Calculated properties

r2SCAN predicts that an In atom (bonded to 6 O; to 5 O without the defect; 3.02 Å from the defect) at interstitial H (charge -1; as a hydroxyl; nearest metals Zn at 2.5 Å, In at 2.7 Å, Ga at 2.9 Å, In at 3.0 Å and In at 3.0 Å) in melt-quenched amorphous InGaZnO4 (quench rate 270 K/ps) (remark: not checked against measurements; a learned potential made the glass; it may ionize in a larger cell; metals trap two of the electrons, and in HSE06 such forms are almost never as stable as charge +1; without the cell's charged background, about 0.2 eV higher per unit of positive charge; with the core hole its sign may differ) has an initial-state In 1s core-level binding energy shift relative to the In average in the defect-free film of -0.16 eV and an initial-state In 1s core-level binding energy shift relative to the same atom in the defect-free structure of -0.22 eV.
HSE06 gives iron on the silicon site (Fe_Si) in α-quartz SiO2 (charge 0, spin 2, about C2 symmetry, nucleus: Si with 4 O at 1.61 to 1.62 Å, 3.13 Å from the atom with the most spin, mean of 2 alike) (remark: the isotropic part lacks core polarization) a ²⁹Si principal hyperfine coupling constant (smallest in magnitude) of -5.20 MHz, an intermediate-magnitude principal value of the ²⁹Si hyperfine tensor of -5.48 MHz and a largest-magnitude principal component of A(²⁹Si) of -8.00 MHz.
harmonic transition-state theory on RPBE//rev-vdW-DF2 gives the reaction Ru(PhEt)(chd)* + O* → Ru(cyclo[CH2CHCHCHCHCH])(PhEt)* + OH* on Ru(0001) precovered with 5.0 O per nm² (1.59 nm² cell, PhEt: ethylbenzene, chd: 1,3-cyclohexadiene) (remark: may be too fast, as any rise to the separated fragments isn't counted) a base-10 logarithm of the per-site forward rate constant in s⁻¹ at 200 °C and unit coverages of -3.9, a base-10 logarithm of the per-site forward rate constant in s⁻¹ at 300 °C and unit coverages of -0.9 and a base-10 logarithm of the per-site forward rate constant in s⁻¹ at 400 °C and unit coverages of 1.3.
HSE06 ΔSCF on r2SCAN+rVV10 geometries gives a C atom (in C2H6N; bonded to 3 H and N; one of 2 alike) of the adsorbed product of the step Si-H* + HfCp(NMe2)3 → Si-NMe2* + HfH(C5H5)(NMe2)2 on silicon (100) surface in the 2×1 reconstruction with one hydrogen atom bonded to each dimer atom (coverage = 0.85/nm2) (remark: the product may have lower forms) a C 1s core-electron binding energy (CEBE) from the adsorbate-free substrate's vacuum level on a scale anchored to one measured line of 290.13 eV.
harmonic transition-state theory on optB88-vdW//rev-vdW-DF2 gives the reaction MoOCl4* → MoCl4* + O* on Mo(110) precovered with 10.7 O per nm² (1.12 nm² cell) (remark: the same calculation in rev-vdW-DF2 missed its lab check on clean surfaces' barriers; the layer has a lower arrangement that the search missed; the barrier may be far too high, as the path may not begin at the reactant's lowest pose; the layer rearranges into a higher form than its reference, and a lower one may exist; may be too fast, as any rise to the separated fragments isn't counted) a log₁₀ of the reaction probability per gas-surface collision at 300 °C, without blocking by the layer of 0.0.